Calculated properties

InGaSb2 in Pmc21, (010) surface, 7.7 Å film; HSE; calculated minimum direct band gap: 1.202 eV [experimental value: bulk Ga0.5In0.5Sb (alloy, F-43m): band gap 0.34 eV]
monoclinic WMoS2Te2 in P2/m, 2D sheet, 2 layers thick; r²SCAN+D3(BJ); electron affinity (EA): 4.88 eV
tetragonal rubidium calcium chloride in P4/mbm; HSE; cell parameter a: 7.497 Å; unit-cell parameter c: 5.473 Å; calculated density: 2.504 g/cc; average nearest-neighbor distance: 2.862 Å; minimum distance between any two atoms: 2.725 Å
Ti4In, (010) film, about 8 Å thick ({001} on the underlying tetragonal axes); HSE12 (remark: doubtful: the cells may be in different spin or electronic states, so their differences needn't come from the stated change); average DOS within approximately ±0.2 eV of the Fermi level: 0.775 states/eV per atom
tetragonal cobalt distannide (CoSn2) in No. 140, Na-on-Co substitution, 1 in every 8 substituted; revTPSS; average DOS within approximately ±0.4 eV of the Fermi level: 0.575 states/eV per atom
Zr6GaBi2 in P-62m, neutral Zr vacancy (12-fold site), 27-atom cell; r²SCAN; average DOS within approximately ±0.4 eV of the Fermi level: 0.676 states/eV per atom
tetragonal lithium uranium nitride (LiUN2) in I41/amd, (001) surface plane, 5.5 Å thick; GGA-PBEsol; magnetization M: 0.25 μ_B/atom
(110)-oriented tetragonal Ti2Nb2CN3 surface in P4mm, 8.7 Å thick; N12; average DOS within approximately ±0.2 eV of the Fermi level: 0.452 states/eV per atom